- Zr20Pd3Ge9 (#193): DFT (r2SCAN) bulk modulus K 128 GPa
- ScTi2GeN2 (#186): DFT (r2SCAN) mass density 5.39 g/cm^3, signed distance to the hull of all other phases (positive above) 67 meV/atom, atomization energy per atom 6.02 eV/atom, D(EF) 0.43 per eV per atom